{"formula": "aqueous [TiO(C2H6O2)(H2O)3]²⁺", "case": "distorted octahedral, singlet, ligand bound by 2 alcohol OH, protonated at coordinated alcohol O ×2; ligand, in any protonation state: ethylene glycol", "xc": "ωB97M-V/SMD//B3LYP-D4 with no outer waters", "lowest Wiberg bond order from Ti to the ligand's alcohol OH": 0.17, "highest Wiberg bond order from Ti to the ligand's alcohol OH": 0.40, "Wiberg bond order from Ti to oxo": 2.12, "Wiberg bond order from Ti to water": 0.40}